First-principles data

Compound  Space group  Theory  Result
C10H24Mn2O14  P-1  r2SCAN+rVV10  ⟨q_Bader⟩(Mn) 1.59 e; ⟨q_Bader⟩(H) 0.34 e; ⟨q_Bader⟩(C) 0.67 e; ⟨q_Bader⟩(O) -1.30 e
Ag5ZnIn  #123  r2SCAN  ⟨q_Bader⟩(Ag) -0.14 e; ⟨q_Bader⟩(Zn) 0.27 e; ⟨q_Bader⟩(In) 0.43 e
Pb5(PO4)3Cl  P63/m  r2SCAN  ⟨q_Bader⟩(Pb) 1.51 e; ⟨q_Bader⟩(P) 3.84 e; ⟨q_Bader⟩(O) -1.53 e; ⟨q_Bader⟩(Cl) -0.73 e
K2UWO6  I4/mmm  r2SCAN+U  ⟨q_Bader⟩(K) 0.85 e; ⟨q_Bader⟩(U) 2.82 e; ⟨q_Bader⟩(W) 2.92 e; ⟨q_Bader⟩(O) -1.24 e
FePt12Al3  #123  r2SCAN  ⟨q_Bader⟩(Fe) 1.05 e; ⟨q_Bader⟩(Pt) -0.63 e; ⟨q_Bader⟩(Al) 2.17 e
NaFeO2  #33  r2SCAN+U  ⟨q_Bader⟩(Na) 0.87 e; ⟨q_Bader⟩(Fe) 1.78 e; ⟨q_Bader⟩(O) -1.33 e
Fr3ZnBr5  I4/mcm  r2SCAN+rVV10  ⟨q_Bader⟩(Fr) 0.85 e; ⟨q_Bader⟩(Zn) 1.01 e; ⟨q_Bader⟩(Br) -0.71 e
Ca2ZnGa7  #115  r2SCAN  ⟨q_Bader⟩(Ca) 1.40 e; ⟨q_Bader⟩(Zn) -0.13 e; ⟨q_Bader⟩(Ga) -0.38 e
Ba2SiSe4  #40  r2SCAN+rVV10  ⟨q_Bader⟩(Ba) 1.47 e; ⟨q_Bader⟩(Si) 2.21 e; ⟨q_Bader⟩(Se) -1.29 e
PdZn2In  #194  r2SCAN  ⟨q_Bader⟩(Pd) -0.88 e; ⟨q_Bader⟩(Zn) 0.22 e; ⟨q_Bader⟩(In) 0.45 e
Cs3NaCu2Cl6  #164  r2SCAN+rVV10  ⟨q_Bader⟩(Cs) 0.87 e; ⟨q_Bader⟩(Na) 0.88 e; ⟨q_Bader⟩(Cu) 0.56 e; ⟨q_Bader⟩(Cl) -0.77 e
La2Pd2Zn  P4/mbm  r2SCAN  ⟨q_Bader⟩(La) 1.41 e; ⟨q_Bader⟩(Pd) -1.17 e; ⟨q_Bader⟩(Zn) -0.48 e
WCl5  #12  r2SCAN+U+rVV10  ⟨q_Bader⟩(W) 2.34 e; ⟨q_Bader⟩(Cl) -0.47 e
Rb4IBr3  #139  r2SCAN+rVV10  ⟨q_Bader⟩(Rb) 0.83 e; ⟨q_Bader⟩(I) -0.80 e; ⟨q_Bader⟩(Br) -0.84 e
LaIrSn2  Immm  r2SCAN  ⟨q_Bader⟩(La) 1.52 e; ⟨q_Bader⟩(Ir) -1.50 e; ⟨q_Bader⟩(Sn) -0.01 e
La2RhZnIn  #11  r2SCAN  ⟨q_Bader⟩(La) 1.32 e; ⟨q_Bader⟩(Rh) -1.28 e; ⟨q_Bader⟩(Zn) -0.35 e; ⟨q_Bader⟩(In) -1.01 e
Mn2RhO6  #162  r2SCAN+U+rVV10  ⟨q_Bader⟩(Mn) 1.99 e; ⟨q_Bader⟩(Rh) 1.63 e; ⟨q_Bader⟩(O) -0.93 e
YPS4  #12  r2SCAN+rVV10  ⟨q_Bader⟩(Y) 2.05 e; ⟨q_Bader⟩(P) 1.59 e; ⟨q_Bader⟩(S) -0.91 e
BaSr2Ni  Pnna  r2SCAN  ⟨q_Bader⟩(Ba) 0.74 e; ⟨q_Bader⟩(Sr) 0.65 e; ⟨q_Bader⟩(Ni) -2.04 e
Sr2AuZn7  #115  r2SCAN  ⟨q_Bader⟩(Sr) 1.40 e; ⟨q_Bader⟩(Au) -0.99 e; ⟨q_Bader⟩(Zn) -0.26 e
Sc3Pd2CuIn3  P-62m  r2SCAN  ⟨q_Bader⟩(Sc) 1.56 e; ⟨q_Bader⟩(Pd) -1.50 e; ⟨q_Bader⟩(Cu) -0.73 e; ⟨q_Bader⟩(In) -0.32 e
Ca2MgCu2  #71  r2SCAN  ⟨q_Bader⟩(Ca) 1.29 e; ⟨q_Bader⟩(Mg) 0.83 e; ⟨q_Bader⟩(Cu) -1.71 e
CaCuPuSe3  #63  r2SCAN  ⟨q_Bader⟩(Ca) 1.53 e; ⟨q_Bader⟩(Cu) 0.28 e; ⟨q_Bader⟩(Pu) 1.69 e; ⟨q_Bader⟩(Se) -1.17 e
KSbO3  R-3  r2SCAN  ⟨q_Bader⟩(K) 0.87 e; ⟨q_Bader⟩(Sb) 3.01 e; ⟨q_Bader⟩(O) -1.29 e
Y3Rh2  #164  r2SCAN  ⟨q_Bader⟩(Y) 1.49 e; ⟨q_Bader⟩(Rh) -2.24 e
YbAg2Si2  I4/mmm  r2SCAN  ⟨q_Bader⟩(Yb) 1.48 e; ⟨q_Bader⟩(Ag) -0.35 e; ⟨q_Bader⟩(Si) -0.39 e
BaBe2AsP  #107  r2SCAN  ⟨q_Bader⟩(Ba) 1.37 e; ⟨q_Bader⟩(Be) 1.60 e; ⟨q_Bader⟩(As) -2.23 e; ⟨q_Bader⟩(P) -2.33 e
WPd2  #71  r2SCAN  ⟨q_Bader⟩(W) 0.90 e; ⟨q_Bader⟩(Pd) -0.45 e
Ba4GaAl3  #25  r2SCAN  ⟨q_Bader⟩(Ba) 1.07 e; ⟨q_Bader⟩(Ga) -1.69 e; ⟨q_Bader⟩(Al) -0.87 e
Ti5AuZn4  #47  r2SCAN  ⟨q_Bader⟩(Ti) 1.06 e; ⟨q_Bader⟩(Au) -1.55 e; ⟨q_Bader⟩(Zn) -0.93 e
CuAu2Sn4  #12  r2SCAN  ⟨q_Bader⟩(Cu) -0.07 e; ⟨q_Bader⟩(Au) -0.91 e; ⟨q_Bader⟩(Sn) 0.47 e
CaInGaO4  #63  r2SCAN  ⟨q_Bader⟩(Ca) 1.61 e; ⟨q_Bader⟩(In) 1.85 e; ⟨q_Bader⟩(Ga) 1.88 e; ⟨q_Bader⟩(O) -1.33 e